Computed values

With HSE06, we obtain for the (100) surface of Ag2AlBO4 [I-4] (9.6 Å film) a computed band gap of 2.4 eV.